Calculated properties

orthorhombic RbInSn3Ge2 (Cmc2_1, no. 36), temperature: 300, bands: hse06, doping: 19 | Boltzmann transport at a constant relaxation time (r2SCAN's bands fitted to HSE06's, with spin-orbit coupling) | n-type Seebeck coefficient S (10¹⁹ cm⁻³, 300 K, CRTA): -158 μV K⁻¹ | electron conductivity effective mass at 300 K and a carrier concentration of 10¹⁹ cm⁻³: 0.14 m₀ | complexity factor at 300 K under 10¹⁹ cm⁻³ electron doping: 3.3 | peak thermoelectric power factor (PF) for electrons at 300 K with a constant relaxation time of 10 fs: 5.5 μW/(cm K²) | n-type PF_max (best axis, 300 K, τ = 10 fs): 10.4 μW/(cm K²) | n-type power factor anisotropy at 300 K (best-axis peak over worst-axis value at the same doping): 6.3